Computed values

| crystal | symmetry | system | functional | remark | result |
|---|---|---|---|---|---|
| rubidium potassium cadmium phosphide Rb$_2$K$_2$CdP$_2$ | R-3m | $\mathrm{Sr_{Rb}}$, 1 out of 8 | TM | doubtful: the moment doesn't fit the electron count, so bands are partly filled on this k-mesh | M$_{tot}$ per cell 0.750 μ_B; maximum spin magnetic moment on a single atom 0.034 μ_B |
| tetragonal lead(II) titanate | P4mm | $\mathrm{Cu_{Ti}}$, 1 out of 8 | r²SCAN+rVV10 | doubtful: the moment doesn't fit the electron count, so bands are partly filled on this k-mesh | M$_{tot}$ per cell 2.852 μ_B; maximum spin magnetic moment on a single atom 1.013 μ_B |
| stannite-type copper cobalt tin sulphide | - | $\mathrm{Pb_{Cu}}$, 1 out of 8 | GGA-PBEsol | doubtful | M$_{tot}$ per cell 0.003 μ_B; maximum spin magnetic moment on a single atom 1.709 μ_B |
| magnesium cadmium chloride MgCd$_2$Cl$_6$ | - | $\mathrm{V_{Cl}}^{×}$ (next to 1 Cd and 2 Mg) in a sheet, 27-atom simulation cell | PBEsol+D3 | doubtful | M$_{tot}$ per cell 0.000 μ_B; maximum spin magnetic moment on a single atom 0.000 μ_B |
| Cs2US4 | #139 | niobium atom occupying a uranium lattice site (Nb_U), substituted fraction x = 1/5 | r²SCAN | doubtful: the moment doesn't fit the electron count, so bands are partly filled on this k-mesh | M$_{tot}$ per cell 0.508 μ_B; maximum spin magnetic moment on a single atom 0.048 μ_B |
| D019 Ni$_3$In | - | $\mathrm{Na_{In}}$, 1 out of 6 | GGA-PBEsol | doubtful | M$_{tot}$ per cell 4.514 μ_B |
| monoclinic BaIrO3 | C2/m | Sn substituting for Ir (site 2 of 4), 1 in 6 | HSEsol | - | M$_{tot}$ per cell 3 μ_B; maximum spin magnetic moment on a single atom 0.521 μ_B |
| TiSi$_5$C$_6$ | R3 | $\mathrm{In_{Ti}}$, 1 out of 4 | r²SCAN | - | M$_{tot}$ per cell 1 μ_B; maximum spin magnetic moment on a single atom 0.257 μ_B |
| MgSnPAs | I2$_1$2$_1$2$_1$ | $\mathrm{Ge_{As}}$, 1 out of 8 | mBJ | - | M$_{tot}$ per cell 1 μ_B; maximum spin magnetic moment on a single atom 0.334 μ_B |
| Y2SiMoO8 | C2 | neutral Mo-on-Y antisite (site 1 of 2), 24-atom cell | GGA-PBEsol | doubtful: it relaxed to a cell whose proportions differ from the given one's by over 8% | M$_{tot}$ per cell 3 μ_B; maximum spin magnetic moment on a single atom 1.759 μ_B |
| Cs$_6$OTe$_2$ | Fm-3m | $\mathrm{As_{Te}}$, doped with 25% arsenic | DD-r²SCANH | - | M$_{tot}$ per cell 1 μ_B; maximum spin magnetic moment on a single atom 0.915 μ_B |
| strontium arsenide SrAs | Immm | $\mathrm{V_{As}}^{×}$, 32-atom simulation cell | vdW-DF-C09 | doubtful | M$_{tot}$ per cell 0.495 μ_B; maximum spin magnetic moment on a single atom 0.085 μ_B |